Simulation summary

At the PBE0@PBE level, the (110) surface of chalcopyrite AgGaS2 in I-42d (6.1 Å film) shows a calculated minimum direct energy gap of 3.744 eV. Measurements on bulk AgGaS2 (chalcopyrite, I-42d) find a band gap of 2.6 eV (direct, approximate). At the HSE06 hybrid DFT level, diamond cubic elemental silicon (111) (18.9 Å thick hydrogen-passivated film) shows a calculated minimum direct energy gap of 2.295 eV. In the lab, bulk Si (diamond, Fd-3m) shows a smallest direct gap of 3.4 eV (approximate). At the GLLB-SC level, a two-dimensional crystal of Hg3AsSe3SI in P63mc, No. 186 (1-layer-thick film) shows a calculated minimum direct energy gap of 3.100 eV. At the HSE06 hybrid DFT level, a two-dimensional crystal of In4Te2SeS in Cm, No. 8 (1-layer-thick film) shows a calculated minimum direct energy gap of 1.729 eV.